DFT results

compound & theory & nearest-neighbour C_ads–Ru_surf distance [angstrom] & nearest-neighbour N_ads–Ru_surf distance [angstrom] & max. C-N bond length (adsorbate) [angstrom] & intra-adsorbate C–H bond length [angstrom] \\
\hline
CHNC on the (0001) surface of ruthenium & rev-vdW-DF2 & 2.00 & 2.21 & 1.39 & 1.10 \\